{"compound": "Al3CuY3Ge2", "space_group": "P-62m", "method": "GAM", "density of states within about 0.2 eV of the Fermi level [states/eV per atom]": 0.397}